Computed values

Formula & Symmetry & Method & Remark & Energy of mixing from ZrPt4Au4 and ZrPt4Hg4 in the I4/mmm structure [meV/atom] \\
\hline
ZrPt4HgAu3 & Fmm2 & DFT (PBEsol) & doubtful: the cell and its end members may not have kept one structure & -7.429 \\